Simulation summary

Crystal; Space group; Method; Specific surface energy [J/m^2]
PbTiSiO₅(100); #15; r2SCAN; 0.48